Simulation summary

Task: estimate the PBEsol result for Fe2La [Fd-3m] (non-spin-polarized).
Answer: cell volume per atom 15.4 Å³ per atom

Q: What does PBEsol give for N2NbTa [C2]?
A: The cell volume per atom is 10.7 Å³ per atom.

Q: What does PBEsol give for Al2GaN3 [P3m1]?
A: The cell volume per atom is 10.8 Å³ per atom.

Q: What does PBE give for CsRbCl8 [Pc] (+0.75% biaxial strain in the (100) plane) (remark: doubtful)?
A: The cell volume per atom is 34.3 Å³ per atom.